formula, symmetry, system, method, remark, mean density of states in a window of roughly ±0.4 eV centred on E_F [states/eV per atom]
β-AlCo, -, -, PBE, -, 0.452
fcc Ir, Fm-3m, "Pd substituting for Ir, 1 in 27", LDA (VWN), -, 0.976
Ga6PNAs3Sb, P1, -, r²SCAN, -, 0.058
MgGePb2N4, "I-4, tetragonal", "silver substituting for germanium, site fraction 1/4", PBEsol, -, 0.269
Pt3TeSSe4, Cm, -, PBEsol, doubtful, 0.276
WGe2SiO8, Cmm2, "neutral O vacancy (site 2 of 4), 24-atom cell", r²SCAN, -, 0.124
Sc3PbC, "P4/mmm, tetragonal", biaxially strained by -1.5% in the ordered crystal's own (001) plane, LDA, -, 0.454
LaPd2Sb2, P4/nmm, -, PBEsol, -, 0.389